Task: estimate the r2SCAN+rVV10 result for Gd2NBr2 (space group P-3m1).
Answer: formation energy -1.94 eV per atom

Task: estimate the r²SCAN result for HfPd5Al (space group P4/mmm).
Answer: formation energy -0.82 eV per atom

Task: estimate the r2SCAN+U+rVV10 result for MgMnBr4 (space group P2/m).
Answer: formation energy -1.48 eV per atom

Task: estimate the r²SCAN result for Y4AsPSe2 (space group P2/m).
Answer: formation energy -2.02 eV per atom